DFT results

formula & symmetry & system & theory & remark & result & measured \\
\hline
C15 NbCr2 & Fd-3m & -0.8% uniaxial strain along [001] & HSE06 & - & calculated band gap 0.00 eV & - \\
As$_2$BiSc$_6$Se$_3$ & C2/m & - & r2SCAN & - & E$_f$ -1.60 eV atom⁻¹ & - \\
Li2RhIn & F-43m & on the lattice of Li2AgIn & r2SCAN & - & mean distance to the closest neighbouring atom 2.834 Å; avg. NN distance at the Rh site (8 neighbors) 2.834 Å & - \\
zinc-blende BeS & F-43m & +1% uniaxial strain along [001] & M06-SX & - & calculated band gap 4.19 eV & unstrained BeS (F-43m): band gap = 5.5 eV \\
CoCuTiW & Pmmm & - & MACE-MPA-0 (machine-learned potential) & without LO-TO splitting & highest phonon wavenumber at q = 0 (without LO–TO splitting) 262 cm-1 & - \\
AuBe$_2$ & Fd$\bar{3}$m & fixed Be$_2$Cu cell & PBEsol & - & EPC constant λ 0.217; electronic mean free path ℓ at 300 K 27.68 nm & - \\
PtW & Pmma & - & HISS & - & calculated band gap 0.00 eV & - \\
Zr₃SSeTe₄ & P3m1 & biaxially strained by -1% in the (0001) plane & HSE03+SOC & - & calculated band gap 0.00 eV & - \\